First-principles data

When V4GeSn3 in #215 is calculated with DFT (r2SCAN) (remark: not the ground state), the D(E) averaged from about 0.2 eV below to about 0.2 eV above E_F is 1.956 states/eV per atom, the spin polarization near the Fermi level is 24.24 % and the maximum site-projected spin moment is 2.450 Bohr magnetons. We ran DFT (r2SCAN) on WMo2Re in #123 (remark: doubtful) and found that its D(E) averaged from about 0.2 eV below to about 0.2 eV above E_F is 0.838 states/eV per atom and its ⟨v_F⟩ is 4.454 10⁵ m/s. When stannite copper manganese tin selenide is calculated with N12, the D(E) averaged from about 0.2 eV below to about 0.2 eV above E_F is 0.244 states/eV per atom, the spin polarization near the Fermi level is 19.96 % and the maximum site-projected spin moment is 3.889 Bohr magnetons. We ran DFT (LDA) on Au2B in #194 and found that its D(E) averaged from about 0.2 eV below to about 0.2 eV above E_F is 0.311 states/eV per atom. When MnInNO in Pmc21 is calculated with PBEsol+SOC (remark: not the ground state), the D(E) averaged from about 0.2 eV below to about 0.2 eV above E_F is 0.163 states/eV per atom, the maximum site-projected spin moment is 4.222 Bohr magnetons and the largest absolute orbital contribution to an atom's magnetic moment is 0.006 Bohr magnetons. When GeSi6C in #156 (fixed SnSi6C cell) is calculated with DFT (LDA), the D(E) averaged from about 0.2 eV below to about 0.2 eV above E_F is 0.100 states/eV per atom. We ran DFT (r2SCAN) on Ta3Nb5Au2 in #38 and found that its D(E) averaged from about 0.2 eV below to about 0.2 eV above E_F is 0.892 states/eV per atom. We ran DFT (r2SCAN) on NbMoCu6 in #123 (fixed NbMoAl6 cell) and found that its D(E) averaged from about 0.2 eV below to about 0.2 eV above E_F is 0.729 states/eV per atom, its spin polarization near the Fermi level is -4.48 % and its maximum site-projected spin moment is 2.071 Bohr magnetons. We ran optB88-vdW on In2TeSe in #99 and found that its D(E) averaged from about 0.2 eV below to about 0.2 eV above E_F is 0.466 states/eV per atom, its ⟨v_F⟩ is 8.006 10⁵ m/s, its Voigt–Reuss–Hill shear modulus is 13.39 GPa, its E_VRH is 35.65 GPa, its C11 is 73.01 GPa and its C12 is 37.05 GPa. We ran hybrid DFT (HSE06) on Hf2ZrTiN4 in #187 and found that its D(E) averaged from about 0.2 eV below to about 0.2 eV above E_F is 0.225 states/eV per atom. We ran DFT (r2SCAN) on Ge3Si3C2 in #25 (P = 6 GPa) and found that its D(E) averaged from about 0.2 eV below to about 0.2 eV above E_F is 0.028 states/eV per atom. We ran LAK on CaYSb in P4/nmm and found that its D(E) averaged from about 0.2 eV below to about 0.2 eV above E_F is 0.508 states/eV per atom. We ran rev-vdW-DF2 on Ba2Cd3Ag in #166 (fixed Ba2Mg3Ag cell) and found that its D(E) averaged from about 0.2 eV below to about 0.2 eV above E_F is 0.884 states/eV per atom. When Ti2PtPdGa2 in P-6m2 (at 4 GPa) is calculated with r2SCAN-L, the D(E) averaged from about 0.2 eV below to about 0.2 eV above E_F is 0.617 states/eV per atom. We ran DFT (r2SCAN) on ZrNbMo2Ge2 in #99 and found that its D(E) averaged from about 0.2 eV below to about 0.2 eV above E_F is 0.624 states/eV per atom, its ħω_p (directional average) is 4.491 eV, its Drude ħω_p (ab-plane component) is 5.041 eV, its unscreened plasma frequency along c is 3.111 eV, its ⟨ρλ⟩ (orientational average) is 11.82 10⁻¹⁶ Ω m² and its ρλ perpendicular to the c-axis is 9.891 10⁻¹⁶ Ω m². When TaIrRhZn in I-4m2 (+1.5% uniaxial strain along [001], other dimensions held) is calculated with LAK, the D(E) averaged from about 0.2 eV below to about 0.2 eV above E_F is 0.279 states/eV per atom, the ⟨v_F⟩ is 7.374 10⁵ m/s, the energy relative to the unstrained structure is 3.369 meV per atom and the σ (uniaxial, tension positive) is 4.696 GPa. We ran DFT (r2SCAN) on V4SnC2Se in P-6m2 and found that its D(E) averaged from about 0.2 eV below to about 0.2 eV above E_F is 0.681 states/eV per atom. When HgAl2PbBr4 in C2/m (on the lattice of HgTl2PbBr4) is calculated with BEEF-vdW, the D(E) averaged from about 0.2 eV below to about 0.2 eV above E_F is 0.177 states/eV per atom. When TiRh3 in Pm-3m (-3% uniaxial strain along [111]) is calculated with HSE03, the D(E) averaged from about 0.2 eV below to about 0.2 eV above E_F is 0.643 states/eV per atom, the ⟨v_F⟩ is 5.318 10⁵ m/s, the energy relative to the unstrained structure is 18.50 meV per atom and the σ (uniaxial, tension positive) is -14.60 GPa. When Hf2WPd in #123 ([110] axis strained uniaxially by +1.5%) is calculated with rev-vdW-DF2, the D(E) averaged from about 0.2 eV below to about 0.2 eV above E_F is 0.681 states/eV per atom, the ⟨v_F⟩ is 4.434 10⁵ m/s, the energy relative to the unstrained structure is 2.432 meV per atom and the σ (uniaxial, tension positive) is 2.780 GPa. We ran TM on MgCd in #123 and found that its D(E) averaged from about 0.2 eV below to about 0.2 eV above E_F is 0.338 states/eV per atom. We ran HSE06+D3(BJ) on 3R-niobium disulfide (under biaxial strain of +0.5% in the (0001) plane) and found that its D(E) averaged from about 0.2 eV below to about 0.2 eV above E_F is 0.715 states/eV per atom, its ⟨v_F⟩ is 2.937 10⁵ m/s, its energy relative to the unstrained structure is 0.691 meV per atom and its average in-plane stress (σ_xx + σ_yy)/2 (tensile > 0) is 1.365 GPa. When LaYCu2Ga2 in P-3m1 is calculated with vdW-DF2, the D(E) averaged from about 0.2 eV below to about 0.2 eV above E_F is 0.968 states/eV per atom. When Cr4Pd in #69 (fixed V4Pd cell) is calculated with DFT (r2SCAN), the D(E) averaged from about 0.2 eV below to about 0.2 eV above E_F is 1.078 states/eV per atom. We ran BEEF-vdW on Ti3IrRhIn3 in P-6 (remark: doubtful: the average over energy may be far from the value at the Fermi level itself, and can even change the other way) and found that its D(E) averaged from about 0.2 eV below to about 0.2 eV above E_F is 0.556 states/eV per atom. When Sr2YScNi4Zn2 in C222 (on the lattice of Sr2YScPt4Zn2) is calculated with DFT-PBEsol, the D(E) averaged from about 0.2 eV below to about 0.2 eV above E_F is 0.626 states/eV per atom. We ran WC on ZrTaRu in I4mm and found that its D(E) averaged from about 0.2 eV below to about 0.2 eV above E_F is 0.418 states/eV per atom and its ⟨v_F⟩ is 5.449 10⁵ m/s. We ran WC on CuSnSb in P3m1 and found that its D(E) averaged from about 0.2 eV below to about 0.2 eV above E_F is 0.417 states/eV per atom and its ⟨v_F⟩ is 10.38 10⁵ m/s. When Zn2Cu3Ge in #166 (fixed Mg2Cu3Ge cell) is calculated with r2SCAN+SOC, the D(E) averaged from about 0.2 eV below to about 0.2 eV above E_F is 0.278 states/eV per atom. We ran DFT (r2SCAN) on Re3Ga in Fm-3m and found that its D(E) averaged from about 0.2 eV below to about 0.2 eV above E_F is 0.837 states/eV per atom. We ran DFT-PBEsol on Mg2AuAg in #119 and found that its D(E) averaged from about 0.2 eV below to about 0.2 eV above E_F is 0.211 states/eV per atom, its ⟨v_F⟩ is 10.74 10⁵ m/s, its Voigt–Reuss–Hill shear modulus is 34.17 GPa, its E_VRH is 90.53 GPa, its ħω_p (directional average) is 6.492 eV and its Drude ħω_p (ab-plane component) is 7.062 eV. We ran DFT-PBEsol on BaLaMnO4 in #107 and found that its D(E) averaged from about 0.2 eV below to about 0.2 eV above E_F is 0.168 states/eV per atom, its spin polarization near the Fermi level is 46.99 %, its Voigt–Reuss–Hill shear modulus is 55.40 GPa, its E_VRH is 145.1 GPa, its C11 is 218.7 GPa and its C12 is 79.63 GPa.